Simulation summary

formula, space group, method, result
ordered BiBr1.5Cl1.5, No. 143, HSE06+D3, ΔEf -0.92 eV per atom
O4WZn, No. 82, rev-vdW-DF2, net spin moment 0.00 Bohr magnetons per atom
H|Si4|CH3 at −2.5% strain with 13×10¹² electrons per cm², -, "Quantum ESPRESSO (PBE, charged gate)", Stark contribution to the band-gap shift -45 meV; Vg 1.97 V; capacitance-equivalent SiO₂ thickness 1.71 nm
H2N–Si–Si–H dimer under −1% strain, -, "Quantum ESPRESSO (PBE, equivalent core)", N 1s core-level shift 0.07 eV; Si 2p core-level shift of the left atom 0.73 eV; ΔEB(Si 2p) of the right atom 0.29 eV
N4NbScZn2, No. 6, DFT (r2SCAN), net spin moment 0.00 Bohr magnetons per atom
ordered BeTe0.25Se0.75, No. 160, vdW-DF-cx, average volume per atom 18.5 Å3/atom
"Si: the Si(001) surface with 1 C, 2 Ge and 1 H added, structure 49ed4a", -, our DFT code (PBEsol), energy change from the start -0.29 eV
ordered Rb0.5Na0.5MgH3, No. 123, DFT (r2SCAN), E_hull (compound itself excluded from the hull) 21 meV per atom
surface of H3C–Si–CH2–Si–H dimers at an applied strain of +1.5%, -, "Quantum ESPRESSO (PBE, equivalent core)", Si 2p core-level shift of the left atom 0.68 eV; ΔEB(Si 2p) of the right atom 0.45 eV
Li2MgO2, No. 164, hybrid DFT (HSE06), calculated min. direct gap 6.82 eV
Pd2ScTl, No. 225, r2SCAN+rVV10, average volume per atom 17.6 Å3/atom
FeOCl-type INTi, -, vdW-DF3-opt2, ΔEf -1.28 eV per atom
ClLuSe, No. 59, r2SCAN+rVV10, mass density 5.94 g/cm3; E_hull (compound itself excluded from the hull) 7 meV per atom; cohesive energy of the solid 5.19 eV per atom
AgS2Tm, No. 109, "r2SCAN, with faces that a learned potential relaxed and DFT didn't", formation energy of a 5 nm nanoparticle from MLIP-relaxed slabs (no DFT relaxation) -1.436 eV per atom
Th2PbN, P4/nmm, DFT (r2SCAN), mass density 11.04 g/cm3; E_hull (compound itself excluded from the hull) 8 meV per atom; cohesive energy of the solid 6.00 eV per atom; DOS(EF) 0.48 per eV per atom
CdO4Sc2, No. 227, DFT (LDA), ΔEf -3.16 eV per atom